1. Ti2NbCN2 in R3m, rhombohedral: r²SCAN bulk modulus B0 297 GPa
2. Sc4TaN5 in Immm: r²SCAN bulk modulus B0 242 GPa
3. AlSi8As in R3m: r²SCAN bulk modulus B0 91 GPa
4. Ba3LaTi4O12 in P63/mmc, hexagonal: r²SCAN bulk modulus B0 164 GPa
5. Sc2Ir4ZnAl in P4/mmm, tetragonal: r²SCAN bulk modulus B0 205 GPa
6. Rb2Ni2Cr3O12 in P213: r2SCAN+U bulk modulus B0 54 GPa
7. WSi in P-6m2, hexagonal: r²SCAN bulk modulus B0 230 GPa
8. Co3Ir in Pm-3m, cubic: r²SCAN bulk modulus B0 226 GPa
9. Mn2Co4AlSi in R-3m, rhombohedral: r²SCAN bulk modulus B0 219 GPa
10. PtInTe in Pbca, orthorhombic: r2SCAN+rVV10 bulk modulus B0 102 GPa
11. NbMo3N2 in P4mm: PBEsol bulk modulus B0 319 GPa
12. ZrNbO3N in P-1: r²SCAN bulk modulus B0 227 GPa
13. In5S7 in C2/m, monoclinic: r²SCAN bulk modulus B0 44 GPa
14. Na3LiBe2F8 in P21/c: r²SCAN bulk modulus B0 43 GPa
15. Tl6UO12 in R-3, rhombohedral: r²SCAN bulk modulus B0 133 GPa
16. PtHfS4 in P-3m1: r2SCAN+rVV10 bulk modulus B0 44 GPa
17. Pb3HgTi4O12 in I4mm, tetragonal: r²SCAN bulk modulus B0 81 GPa
18. SnGe in F-43m: r²SCAN bulk modulus B0 55 GPa
19. CuVF4 in P21/c: r²SCAN bulk modulus B0 61 GPa
20. NASICON-type BaZr4(PO4)6: r²SCAN bulk modulus B0 61 GPa
21. Ti2V4O9 in P-3c1, trigonal: r2SCAN+U bulk modulus B0 209 GPa
22. ZnSi2CN2 in I-4m2: r²SCAN bulk modulus B0 222 GPa
23. LuTiN2 in P4/nmm, tetragonal: r2SCAN+rVV10 bulk modulus B0 223 GPa
24. cubic BaZrO3: r²SCAN bulk modulus B0 163 GPa